Simulation summary

1. La3TeS2 [P-3m1, No. 164]: PBEsol calculated energy gap 0.00 eV